DFT results

1. BiCdO₂Cl (space group P2₁/m): MACE-MPA-0+D3(BJ) (machine-learned potential) GH 20.59 GPa, VRH-averaged elastic modulus E 54.52 GPa, Poisson's ratio (Hill) 0.324
2. Al₃Ga₂InAsP₅ (space group Cm): PET-OMat-S (machine-learned potential) GH 41.94 GPa, VRH-averaged elastic modulus E 105.4 GPa, frequency of the highest optical mode at Γ in the computed cell 412.7 cm⁻¹, enthalpy of mixing ΔH_mix from the Cm end members InGa₂Al₃As₆ and InGa₂Al₃P₆ 6.375 meV atom⁻¹
3. SnCsI₂Cl (space group P4/mmm): PET-OMAD-S (machine-learned potential) GH 8.50 GPa, VRH-averaged elastic modulus E 22.12 GPa, frequency of the highest optical mode at Γ in the computed cell 68.03 cm⁻¹, Poisson's ratio (Hill) 0.302, aggregate compressional wave velocity VP 2.626 km/s, polycrystalline transverse sound velocity 1.399 km/s
4. Fe2CoNi (space group Pmmm): MACE-MPA-0 (machine-learned potential) GH 50.36 GPa, VRH-averaged elastic modulus E 135.6 GPa, Poisson's ratio (Hill) 0.346
5. InScO₃ (space group R3c): MACE-MPA-0 (machine-learned potential) GH 71.38 GPa, VRH-averaged elastic modulus E 186.7 GPa, C11 274.4 GPa, C12 134.2 GPa, C13 103.9 GPa, C33 234.2 GPa
6. Co5AgPd (space group P21/m): EAM (force field) GH 55.88 GPa, VRH-averaged elastic modulus E 150.9 GPa, frequency of the highest optical mode at Γ in the computed cell 290.9 cm⁻¹, enthalpy of mixing ΔH_mix from the R-3m end members Co₅Pd₂ and Co₅Ag₂ 12.26 meV atom⁻¹, Poisson's ratio (Hill) 0.351, aggregate compressional wave velocity VP 5.059 km/s
7. Cd₄S₃O (space group Pm-3m): LDA GH 40.75 GPa, VRH-averaged elastic modulus E 108.0 GPa, frequency of the highest optical mode at Γ in the computed cell 308.1 cm⁻¹, Poisson's ratio (Hill) 0.325, aggregate compressional wave velocity VP 4.859 km/s, polycrystalline transverse sound velocity 2.474 km/s
8. AlInO₃ (space group R32): PBE GH 84.42 GPa, VRH-averaged elastic modulus E 220.1 GPa, C11 331.1 GPa, C12 157.4 GPa, C13 108.7 GPa, C33 285.0 GPa
9. ordered Al₁.₅In₀.₅S₃ (space group R3): MACE-MPA-0 (machine-learned potential) GH 38.28 GPa, VRH-averaged elastic modulus E 100.7 GPa, frequency of the highest optical mode at Γ in the computed cell 352.2 cm⁻¹, enthalpy of mixing ΔH_mix from the R-3c end members Al₂S₃ and In₂S₃ 19.50 meV atom⁻¹, Poisson's ratio (Hill) 0.315, aggregate compressional wave velocity VP 6.415 km/s
10. Nb₂TiCN₂ (space group I4mm): MACE-MPA-0 (machine-learned potential) GH 141.5 GPa, VRH-averaged elastic modulus E 364.7 GPa, C11 504.0 GPa, C12 277.6 GPa, C13 149.0 GPa, C33 461.4 GPa
11. CdInAlO4 (space group Imma): MACE-MPA-0 (machine-learned potential) GH 56.22 GPa, VRH-averaged elastic modulus E 148.9 GPa, Poisson's ratio (Hill) 0.325, aggregate compressional wave velocity VP 5.996 km/s, polycrystalline transverse sound velocity 3.055 km/s, Debye temperature from elastic constants 438.8 K
12. ordered SnGe₀.₅Si₁.₅N₄ (space group Pm): PET-MAD-S 1.6+D3(BJ) (machine-learned potential) GH 74.57 GPa, VRH-averaged elastic modulus E 192.1 GPa